Computed values

TiSbSe4 (C2/m) was studied in rVV10, where its density of states within about 0.2 eV of the Fermi level equals 0.499 states/eV per atom, its shear modulus (Hill average) equals 16.15 GPa, its Young's modulus (Hill average) equals 42.43 GPa and its Poisson's ratio (Hill average) equals 0.313.

Within HISS, the MnRh2Ga(110) surface (Fm-3m) (4.2 Å film) (remark: doubtful) is found to have a density of states within about 0.2 eV of the Fermi level of 0.270 states/eV per atom.